Simulation summary

| Formula | Space group | Case | Functional | Remark | Result |
|---|---|---|---|---|---|
| perovskite FeTiO3 | Pnma, No. 62 | +2% equibiaxial strain in (100), other strain components zero | DFT (PBEsol) | not the ground state | net magnetic moment 0.80 μB per atom |
| Na2Co2B2O7 | P-31c | - | DFT (r2SCAN) | - | largest spin moment on one atom 3.000 μB |
| Sn2NiCu5 | Pmm2, No. 25 | - | DFT (r2SCAN) | doubtful: it includes the strain energy of another functional's geometry | formation energy 0.02 eV per atom |
| SnSiGe2 | I-42d | -3% biaxial strain in the (001) plane | DFT (PBEsol) | doubtful: the gap is so narrow that the bands may be inverted | hole mass (harmonic mean over directions) 0.077 m_e |
| VTa2MoO8 | Cm, No. 8 | biaxially strained by +1% in the (001) plane | HSEsol | - | net magnetic moment 0.25 μB per atom |
| GdLiOS | P4/nmm, No. 129 | biaxially strained by +0.5% in the (001) plane | DFT (PBE) | - | net magnetic moment 1.75 μB per atom |
| Ru2GeSi | P21 | - | PET-OMat-S (machine-learned potential) | - | shear modulus (Hill average) 78.18 GPa; Young's modulus (Hill average) 204.7 GPa |
| MnLi6Cl8 | Fm-3m, No. 225 | - | DFT (PBE) | - | largest spin moment on one atom 4.330 μB |
| Lu2Ge2O5 | P-3m1 | - | PBEsol0 | - | calculated band gap 2.13 eV |
| WZn4O7 | F-43m, No. 216 | biaxially strained by -2% in the (111) plane | DFT (LDA) | - | volume 12.1 Å³ per atom |
| barium metaantimonate (BaSb2O6) | P-31m, No. 162 | biaxially strained by +1.2% in the (0001) plane | PW91 | without LO-TO splitting | highest zone-center phonon frequency 604 cm⁻¹ |
| Zr8C3N5 | C2/m | C2/m order with 46% unlike pairs | DFT (PBEsol) | - | formation energy -1.60 eV per atom |
| Fe4AsP | P4mm, No. 99 | biaxially strained by -1.2% in the (001) plane | DFT (PBEsol) | - | net magnetic moment 0.00 μB per atom |
| InAg2N2I | I-4m2, No. 119 | biaxially strained by +1.5% in the (001) plane | SevenNet-0 (machine-learned potential) | - | energy relative to the unstrained cell 3.064 meV/atom; mean in-plane stress, positive in tension 1.763 GPa |
| Ti5Hf3N8 | P2/m, No. 10 | - | PET-OMat-S (machine-learned potential) | - | volume 10.5 Å³ per atom |
| Ag6Cr2O8BrCl | P4mm | - | DFT (PBE) | - | calculated smallest direct gap 1.550 eV |